{"compound": "hafnium titanium indium nitride HfTiInN", "space_group": "P3̄m1, #164", "system": "temperature: 300, mass of: Hf, mass: 47.9", "method": "Boltzmann equation in r2SCAN, with Hf's mass set to 47.9", "average frequency-normalised phonon broadening at 300 K from Boltzmann transport in r2SCAN with a modified mass for one element [%]": 0.64, "relative coherence contribution to the lattice thermal conductivity at 300 K (BTE, r2SCAN, one element's mass changed) [%]": 0.50, "four-phonon contribution to the total scattering rate of heat-carrying phonons at 300 K with one element's mass modified (BTE, r2SCAN) [%]": 7.9, "phonon MFP at 50% κ_L accumulation at 300 K from the r2SCAN BTE with the atomic mass of one element modified [nm]": 32.1}
{"compound": "γ-CuTi-type TiAg", "system": "(001) surface", "method": "DFT (r2SCAN)", "surface formation energy [J m-2]": 0.96}
{"compound": "titanium nitride (TiN)", "observed": "shear modulus 173 GPa (Brillouin scattering), Young's modulus 450 GPa (298 K)", "method": "DFT (r2SCAN)", "shear modulus G [GPa]": 202, "tensile modulus [GPa]": 495}
{"compound": "hafnium titanium carbide HfTi₂C", "space_group": "Cmmm, #65", "method": "DFT (r2SCAN)", "magnetization M [μB per atom]": 0.00}
{"compound": "lithium iron oxide Li₆Fe₂O₇", "space_group": "P2₁2₁2, #18", "method": "r2SCAN+U", "magnetization M [μB per atom]": 0.00}
{"compound": "scandium manganese germanide ScMn₆Ge₆", "space_group": "P6/mmm, #191", "system": "transition: Néel", "method": "DFT (r2SCAN)", "energy of the spin-disordered state relative to the magnetically ordered state [meV per spin]": 151, "fraction of the local moment magnitude retained in the spin-disordered state [%]": 108, "pressure difference Δp (magnetically disordered minus ordered) [GPa]": 3.6}
{"compound": "thallium hexachlorostannate (Tl₂SnCl₆)", "space_group": "Fm3̄m, #225", "method": "r2SCAN, harmonic", "softest optical mode frequency at the Γ point (r2SCAN, negative for an unstable mode) [1/cm]": -16, "highest q = 0 phonon frequency from the analytic part of the r2SCAN dynamical matrix [1/cm]": 313, "ω_min at cell-doubling q-points (r2SCAN, negative if imaginary) [1/cm]": -12, "r²SCAN minimum phonon frequency (negative if imaginary, otherwise set to 0) [1/cm]": -16, "highest frequency in the r²SCAN phonon dispersion [1/cm]": 330}
{"compound": "Sc2WO6", "space_group": "P42/mnm", "method": "AMSET without the carriers' screening of phonons (r2SCAN's bands fitted to HSE06's, with spin-orbit coupling)", "μ_e (AMSET, 900 K) [cm²/(V s)]": 1, "peak n-type thermoelectric power factor S²σ at 900 K from AMSET [μW/(cm K²)]": 2.2, "AMSET-predicted Seebeck coefficient α at 900 K for 10¹⁹ cm⁻³ electron doping [μV/K]": -531, "zT_max (n-type, 900 K, assumed κ_lat)": 0.18, "electron drift mobility along the second-best axis at T = 900 K from AMSET [cm²/(V s)]": 0.0, "1/τ_POP (electrons, pure crystal, 900 K) [per ps]": 647.1}
{"compound": "Li8TiO6", "space_group": "P63cm", "method": "DFT (r2SCAN)", "average volume per atom [Å³ per atom]": 9.4}
{"compound": "calcium nickel fluoride CaNiF₆", "space_group": "R3̄, #148", "method": "r2SCAN+U+rVV10", "shear modulus G [GPa]": 20, "tensile modulus [GPa]": 51}
{"compound": "LiTlCdSe3", "space_group": "Cm", "method": "r2SCAN+rVV10", "heat of formation [eV atom⁻¹]": -0.71}
{"compound": "CuInSiS₄", "space_group": "I4̄, #82", "method": "r2SCAN+rVV10", "shear modulus G [GPa]": 24, "tensile modulus [GPa]": 61}
{"compound": "SrCu2GeSe4", "space_group": "Ama2", "system": "(031) surface", "method": "DFT (r2SCAN)", "remark": "may be polar", "surface formation energy [J m-2]": 0.47}
{"compound": "intermetallic Fe₅Co₃", "space_group": "Im3̄m, #229", "system": "(310) surface", "method": "DFT (r2SCAN)", "surface formation energy [J m-2]": 2.91}
{"compound": "magnesium bismuth antimonide Mg₃BiSb", "space_group": "P3m1, #156", "method": "hybrid DFT (HSE06)", "computed minimum direct energy gap [eV]": 0.97, "ρ [g/cc]": 4.98, "formation energy with respect to competing phases [meV/atom]": 8}
{"compound": "Cu₂ZnSiSe₂S₂", "space_group": "C2, #5", "method": "DFT (r2SCAN)", "heat of formation [eV atom⁻¹]": -0.58}